Simulation summary

According to HSE, triclinic Mg4CdHgSe6 (P1, No. 1) has an energy of mixing from Mg2CdSe3 and Mg2HgSe3 in the Cc structure of 0.057 meV/atom.

According to GGA-PBEsol, tetragonal SrCrNiP2 (I-4m2, No. 119) has a formation energy of -0.8 eV/atom.

At the r2SCAN+D3(BJ)-ATM level, the (110) face of orthorhombic CaScHf2N4 (Imma, No. 74) (slab thickness = 9.1 Å) shows a calculated band gap of 0.0 eV.

According to GGA-PBEsol, the (101) face of tetragonal W4Ir5Zn (P4/mmm, No. 123) (slab thickness = 11.0 Å) has a work function of 4.6 eV.